First-principles data

intermediate of the gas-phase ligand exchange Ru(EtCp)(dmpd) + AlCl3 → Ru(dmpd)Cl + Al(EtCp)Cl2, singlet, with both the old and the new bonds; dmpd: 2,4-dimethylpentadienyl by PBE0-D3(BJ)//ωB97X-D3(BJ) (remark: not checked against measurements) => enthalpy at 298 K relative to the separated reactants -3.2 kJ/mol